DFT results

Pb2TiRuO6 (space group P4/mmm) | LDA (VWN) | density of states within about 0.2 eV of the Fermi level: 0.409 states/eV per atom | largest spin moment on one atom: 0.000 μB